DFT results

gallium arsenide, O–Mg complex (OAs–MgGa), charge -2, atom: Mg with 1 O at 1.99 Å, 3 As at 2.69 to 2.74 Å and 1 Ga at 2.87 Å, part of the defect; HSE06 ΔSCF on r²SCAN geometries (remark: such values missed their lab check, which had only other elements; one k-point can split like atoms by about 0.3 eV; the frozen core may make Mg's shifts 10 to 20% too large); Mg 2p core-level shift with respect to Mg_Ga in the -1 charge state: 0.40 eV
cubic boron nitride, Mg–C complex (MgB–CN), charge 0, atom: Mg with 3 N at 1.83 Å and 1 C at 1.91 Å, part of the defect; HSE06 ΔSCF on r²SCAN geometries (remark: such values missed their lab check, which had only other elements; the frozen core may make Mg's shifts 10 to 20% too large; less sure, as charge may have moved towards the hole); Mg 2p core-level shift with respect to Mg_B in the -1 charge state: 1.78 eV
beta-silicon nitride, Si–Mg complex (SiN–MgSi), charge -1, on the N site with 3 Si at 1.73 Å, atom: Mg with 4 N at 1.92 to 2.50 Å and 1 Si at 2.50 Å, part of the defect; r²SCAN ΔSCF (remark: such values missed their lab check, which had only other elements; the frozen core may make Mg's shifts 10 to 20% too large); Mg 2p core-level shift with respect to Mg_Si in the -2 charge state: 1.16 eV; initial-state component of the Mg 2p XPS chemical shift, referenced to magnesium substituting for silicon in the -2 charge state: 1.32 eV; core-hole screening contribution to the Mg 2p binding-energy shift with respect to substitutional Mg_Si with charge -2: -0.16 eV
C (space group Fd-3m), Mg on C's site next to Sn on C's site, charge 0, atom: Mg with 9 C at 1.84 to 2.07 Å and 1 Sn at 2.26 Å, part of the defect; PBEsol ΔSCF on r²SCAN geometries (remark: such values missed their lab check, which had only other elements; one k-point can split like atoms by about 0.3 eV; the frozen core may make Mg's shifts 10 to 20% too large); Mg 2p core-level shift with respect to Mg_C in the -2 charge state: 4.78 eV
magnesium oxide, H–vacancy complex (H$_{\mathrm{i}}$–v$_{\mathrm{O}}$), charge +1, atom: Mg with 5 O at 2.02 to 2.08 Å, 2.2 Å from the defect; PBEsol ΔSCF on r²SCAN geometries (remark: such values missed their lab check, which had only other elements; the H fills the vacancy; the frozen core may make Mg's shifts 10 to 20% too large); Mg 2p BE shift vs. pristine crystal: 0.57 eV